Task: estimate the GGA-PBEsol result for GeO8SnTi2 (No. 47) (uniaxially strained by +0.8% along [001]).
Answer: maximum distance from Ge to its first-shell neighbors 1.977 Å and mean transverse normal strain -0.080 %

Task: estimate the GGA-PBE result for GeO6Si2 (No. 5) (uniaxially strained by +0.75% along [001]).
Answer: maximum distance from Ge to its first-shell neighbors 1.755 Å and mean transverse normal strain -0.158 %

Q: What does GGA-PBE give for Ge3N8Si3 (No. 9) ((010) in-plane biaxial strain of +3%)?
A: The maximum distance from Ge to its first-shell neighbors is 1.911 Å and the out-of-plane strain normal to (010) is -2.027 %.

Q: What does GGA-PBE give for Ge3Ni4Si (No. 6) ((001) in-plane biaxial strain of -2%)?
A: The maximum distance from Ge to its first-shell neighbors is 2.785 Å and the out-of-plane strain normal to (001) is 2.116 %.

Q: What does DFT-LDA give for GeSiTi (No. 43)?
A: The maximum distance from Ge to its first-shell neighbors is 2.787 Å.

Q: What does GGA-PBE give for Ge4Si3Sn (No. 38) ((001) in-plane biaxial strain of -3%)?
A: The maximum distance from Ge to its first-shell neighbors is 2.581 Å and the out-of-plane strain normal to (001) is 2.156 %.

Task: estimate the GGA-PBEsol result for GeSi5 (Imm2) (+2% uniaxial strain along [001]).
Answer: maximum distance from Ge to its first-shell neighbors 2.416 Å and mean transverse normal strain -0.544 %

Q: What does GGA-PBEsol give for GeSn3 (No. 15) ((001) in-plane biaxial strain of -1.2%)?
A: The maximum distance from Ge to its first-shell neighbors is 3.088 Å and the out-of-plane strain normal to (001) is 1.169 %.